Task: estimate the r2SCAN meta-GGA result for the recoil ejection of F from the surface of Cl-terminated Si(100)-(2×1) (initially one Cl per dimer atom) with 5.1 Cl atoms per nm² replaced by F (F coordinated to 1 Si of the surface, topmost atom 0.42 Å higher, F kicked straight out along the normal, lateral cell area 1.18 nm², 0 K) (remark: Bader's method divides the host's own bonds unreliably).
Answer: average QTAIM charge of the Si atoms directly bonded to it before the impulse 0.82 e

Q: What does r2SCAN meta-GGA give for the recoil ejection of OH from the surface of 4H-SiC(0001), with one OH on each top Si atom (COM kick to OH along the outward normal, 1 O-Si bond to slab, group's O at depth 0.41 Å from topmost atom, A<sub>cell</sub> = 0.98 nm², T = 0 K) (remark: Bader's method divides the host's own bonds unreliably)?
A: The average QTAIM charge of the Si atoms directly bonded to it before the impulse is 2.86 e.